Simulation summary

an N vacancy near the interface of SiO2 on GaN(1-100), 6.2 Å into the GaN from interface 1, total charge +1, reaction: the N vacancy + H2 → 2 H on its cations / HISS + transition-state theory with a kT/h prefactor (remark: one path at one site in one model; not checked against measurements) / log10 of the ZPE-corrected reverse rate constant in s⁻¹ at 125 °C -14.7 / log10 of the ZPE-corrected reverse rate constant in s⁻¹ at 400 °C -3.2